A neutral S_{Cu} center in CuCrS2 (R3m) (under +3% of biaxial strain in the (0001) plane, 28-atom cell, from the pure elements) was studied in PET-OMat-S (machine-learned potential), where its defect formation energy equals 1.7 eV. Within DFT-LDA, a neutral Te-on-S antisite in Ga2S2Te (I41md) (30-atom cell, from the pure elements) (remark: doubtful: it includes the strain energy of another functional's geometry) is found to have a defect formation energy of 1.0 eV. Within AM05, a neutral Si_{Hf} center in FeB-type HfSi (32-atom cell, Si-rich) (remark: doubtful: it includes the strain energy of another functional's geometry) is found to have a defect formation energy of 2.1 eV. A neutral V_{Sr} center in Sr2NbTiO6 (P4/mmm) (30-atom cell, from the pure elements) was studied in DFT-LDA (remark: doubtful: it includes the strain energy of another functional's geometry), where its defect formation energy equals 4.6 eV. A neutral Si_{Ge} center (site 5 of 7) in ordered Ge0.875Si0.125 (P3m1) (32-atom cell, Ge-rich) was studied in DFT (PBEsol) (remark: doubtful: the reference from which the result counts may be unsound), where its defect formation energy equals -0.2 eV. Within DFT (PBEsol), a neutral Re_{i} center in MoReS3Te (P3m1) (24-atom cell, from the pure elements) (remark: doubtful: it includes the strain energy of another functional's geometry) is found to have a defect formation energy of 2.9 eV. A neutral V_{O} center (site 2 of 6) in ordered Al1.5Ga0.5O3 (Cm) (30-atom cell, from the pure elements) was studied in DFT (PBEsol), where its defect formation energy equals 5.9 eV. A neutral V_{N} center (site 4 of 6) in GaAlB4N6 (Cm) (36-atom cell, from the pure elements) was studied in r2SCAN meta-GGA, where its defect formation energy equals 4.8 eV. Within DFT (PBE), a neutral As_{In} center (site 2 of 2) in ordered In0.5Ga0.5As (R3m) (32-atom cell, from the pure elements) (remark: doubtful) is found to have a defect formation energy of 1.4 eV. Within r2SCAN meta-GGA, a neutral V_{P} center (4-fold site) in orthorhombic WP2 (36-atom cell, W-rich) is found to have a defect formation energy of 2.7 eV. Within PET-OMAD-S (machine-learned potential), a neutral B_{i} center in LaB6 (Pm-3m) (28-atom cell, La-rich) is found to have a defect formation energy of 3.2 eV. A neutral V_{Ni} center (next to 4 Co and 8 Ni) in FeCoNi6 (P4/mmm) (32-atom cell, from the pure elements) was studied in DFT (PBEsol), where its defect formation energy equals 1.8 eV. A neutral N_{i} center in Sc3InAl2N6 (P4mm) (48-atom cell, from the pure elements) was studied in r2SCAN meta-GGA, where its defect formation energy equals 6.3 eV. Within DFT (PBEsol), a neutral V_{Al} center (site 3 of 4) in Al4As3Bi (P3m1) (32-atom cell, from the pure elements) is found to have a defect formation energy of 1.5 eV. Within SevenNet-l3i5 (machine-learned potential), a neutral O_{i} center in Ba2ZrTiO6 (Fm-3m) (30-atom cell, from the pure elements) is found to have a defect formation energy of 1.6 eV. Within r2SCAN+SOC, a neutral Rh vacancy in LiRh2Si2 (P4/mbm) (30-atom cell, from the pure elements) (remark: doubtful: it includes the strain energy of another functional's geometry) is found to have a defect formation energy of 2.4 eV. A neutral Li_{i} center in MgGa2O4 (R3m) (28-atom cell, from the pure elements) was studied in MACE-MPA-0 (machine-learned potential) (remark: doubtful), where its defect formation energy equals 0.5 eV. Within MACE-MPA-0 (machine-learned potential), a neutral V_{Si} center (next to 2 Ni, 4 Pt and 4 Si) in PtNiSi2 (Pm) (24-atom cell, from the pure elements) is found to have a defect formation energy of 0.9 eV. A neutral V_{O} center (next to 1 Al, 2 Ga and 1 Zn) in Zn2Ga3AlO8 (R-3m) (28-atom cell, from the pure elements) was studied in DFT (PBEsol), where its defect formation energy equals 5.2 eV. Within PET-OMAD-S (machine-learned potential), a neutral V_{Pb} center (site 2 of 2) in Pb3Se2Te (Immm) (30-atom cell, from the pure elements) is found to have a defect formation energy of 1.5 eV. A neutral In vacancy (site 2 of 7) in In7P2As5 (R3m) (42-atom cell, from the pure elements) was studied in DFT (PBEsol) (remark: doubtful), where its defect formation energy equals 3.4 eV. Within PBE+D3(BJ), a neutral S_{Hf} center (next to 3 Se and 3 Te) in Hf2SSe2Te (P3m1) (24-atom cell, from the pure elements) is found to have a defect formation energy of 4.0 eV. Within PET-OMat-S+D3(BJ) (machine-learned potential), a neutral V_{Se} center (next to 3 W) in WMo3S6Se2 (P3m1) (36-atom cell, from the pure elements) is found to have a defect formation energy of 3.0 eV. Within DFT (PBE), a neutral Pb_{Ge} center (next to 3 Ge and 1 Si) in PbSiGe2 (P3m1) (36-atom cell, from the pure elements) is found to have a defect formation energy of 0.5 eV.